Simulation summary

At the scalar-relativistic PBE0 level, the isolated neutral I–Ba diatomic system (collision: head-on, energy: CM frame, electronic state: lowest found) (remark: not checked against measurements) shows a distance of closest approach at 1 eV of 2.286 Å, a distance of closest approach at 3 eV of 2.193 Å, a distance of closest approach at 10 eV of 1.990 Å, a distance of closest approach at 30 eV of 1.716 Å, a distance of closest approach at 100 eV of 1.352 Å and a distance of closest approach at 300 eV of 1.037 Å.
According to ωB97M-V//ωB97X-D3(BJ), the gas-phase reaction AlOF₂⁻ → AlOF⁻ + F (remark: not checked against measurements) has a 0 K dissociation energy of 6.79 eV.
According to r2SCAN-D4//ωB97X-D3(BJ), the gas-phase reaction Al(CH3CH(CH3)O)(CH3)2 + cyclo[OSiH2OSiH2OSiH2OSiH2] → Al(OSiH2OSiH2OSiH2OSiH2CH3)(CH3CH(CH3)O)(CH3) (second reactant: a molecular model of a siloxane ring of four Si; surface modeled: silica) (remark: not checked against measurements) has an activation enthalpy ΔH‡ at 298 K for the singlet pathway from isolated reactants of 14.2 kJ/mol.
According to rev-vdW-DF2, Co(CH₃N(CH₃)CH₂CHN(CH₃)CH₃) on the Si-terminated CoSi₂(111) surface (remark: this method missed its lab check) has a reaction energy to form it from solid cobalt and gaseous CH₄, NH₃ and H₂ of 3.98 eV.